Computed values

[DFT-PBEsol] Al4 Ga1 In1 Pd4 [C2/m, No. 12], -3% [001] uniaxial strain, lateral dimensions fixed: DOS within ~0.2 eV of E_F = 0.249 states/eV per atom, strain energy E_s = 10.19 meV atom⁻¹, uniaxial stress (+ tensile, − compressive) = -6.863 GPa
[DFT (LDA)] Cu2Al3 [P-3m1], +3.6% shear strain between [11-20] and [0001]: DOS within ~0.2 eV of E_F = 0.253 states/eV per atom, strain energy E_s = 3.226 meV atom⁻¹, shear stress component = 1.877 GPa
[OFR2] Nb1 Sn1 Ti2 [Ama2, No. 40]: DOS within ~0.2 eV of E_F = 1.546 states/eV per atom
[HSE06+D3(BJ)] Pt3 Se4 Te2 [P3m1, No. 156], +1.6% [11-20] uniaxial strain, lateral dimensions fixed: DOS within ~0.2 eV of E_F = 0.241 states/eV per atom, strain energy E_s = 3.636 meV atom⁻¹, uniaxial stress (+ tensile, − compressive) = 3.448 GPa
[LDA (VWN)] HfMoNiSi2 [I-4m2], on the lattice of HfCoNiSi2: DOS within ~0.2 eV of E_F = 0.712 states/eV per atom
[DFT-PBEsol] In4 Sb1 Sn1 [P4mm, No. 99]: DOS within ~0.2 eV of E_F = 0.469 states/eV per atom, Drude ħω_p (rms average over x, y and z) = 6.724 eV, Drude ħω_p (ab-plane component) = 7.184 eV, intraband plasma energy for polarisation parallel to the c axis = 5.696 eV, ⟨ρλ⟩ (orientational average) = 11.18 10⁻¹⁶ Ω m², resistivity–mean free path product in the basal plane = 10.00 10⁻¹⁶ Ω m²
[WC] Ta4CP2N [P-3m1], on the lattice of V4CP2N: DOS within ~0.2 eV of E_F = 0.391 states/eV per atom
[LDA+SOC] F6 Mo1 Pb1 [R-3, No. 148]: DOS within ~0.2 eV of E_F = 0.916 states/eV per atom, maximum local spin moment = 1.638 μB, largest orbital moment magnitude on any atom = 0.320 μB
[DFT-PBEsol] Cu4 Sn1 [I4/m, No. 87], biaxially strained by +0.8% in the (001) plane: DOS within ~0.2 eV of E_F = 0.260 states/eV per atom, strain energy E_s = 0.454 meV atom⁻¹, half-trace of the in-plane stress tensor (compression negative) = 0.549 GPa
[WC] Au1 Pd2 Sn1 [P3m1, No. 156]: DOS within ~0.2 eV of E_F = 0.486 states/eV per atom, ⟨v_F⟩ = 5.281 10⁵ m/s
[hybrid DFT (HSE06)] Ge2 Ni2 Y1 [I4/mmm, No. 139]: DOS within ~0.2 eV of E_F = 0.450 states/eV per atom
[hybrid DFT (HSE06)] Hf2 N2 Zr1 [R3m, No. 160]: DOS within ~0.2 eV of E_F = 0.419 states/eV per atom
[HISS+SOC] In1 Pt1 Sc1 [P-62m, No. 189]: DOS within ~0.2 eV of E_F = 0.464 states/eV per atom
[HISS] Cu1 Pd2 Sn4 [R-3m, No. 166], under an applied pressure of 2 GPa: DOS within ~0.2 eV of E_F = 0.266 states/eV per atom
[DFT-PBEsol] VS (vanadium monosulfide) [Cm, No. 8]: DOS within ~0.2 eV of E_F = 0.494 states/eV per atom, ⟨v_F⟩ = 1.528 10⁵ m/s
[DFT (LDA)] Fe2 Pd3 Zn1 [P4/mmm, No. 123]: DOS within ~0.2 eV of E_F = 0.557 states/eV per atom, spin polarization near E_F = -46.55 %, maximum local spin moment = 2.780 μB
[DFT (r2SCAN)] MgRh2Ga [Fm-3m]: DOS within ~0.2 eV of E_F = 0.275 states/eV per atom, ⟨v_F⟩ = 8.238 10⁵ m/s, Drude ħω_p (rms average over x, y and z) = 6.027 eV, ⟨ρλ⟩ (orientational average) = 11.61 10⁻¹⁶ Ω m²
[AM05] Al2 Ni1 Pt1 [P4/mmm, No. 123]: DOS within ~0.2 eV of E_F = 0.415 states/eV per atom, ⟨v_F⟩ = 6.574 10⁵ m/s
[MS2] Al1 Pd2 Ta1 [P4/mmm, No. 123], biaxially strained by -1% in the (001) plane: DOS within ~0.2 eV of E_F = 0.626 states/eV per atom, ⟨v_F⟩ = 5.019 10⁵ m/s
[PBEsol+SOC] Pd1 Ta1 [P4/nmm, No. 129]: DOS within ~0.2 eV of E_F = 0.582 states/eV per atom, ⟨v_F⟩ = 4.266 10⁵ m/s
[GAM] Re1 Rh1 Zr2 [P4/mmm, No. 123]: DOS within ~0.2 eV of E_F = 0.343 states/eV per atom
[DFT (r2SCAN)] Nb1 Pd3 [P63/mmc, No. 194]: DOS within ~0.2 eV of E_F = 0.531 states/eV per atom
[mBEEF] Ni1 Rh4 [Immm, No. 71]: DOS within ~0.2 eV of E_F = 1.383 states/eV per atom
[HSEsol] Ga1 Ru1 Sr2 [R3m, No. 160], under an applied pressure of 4.5 GPa: DOS within ~0.2 eV of E_F = 0.713 states/eV per atom, ⟨v_F⟩ = 4.041 10⁵ m/s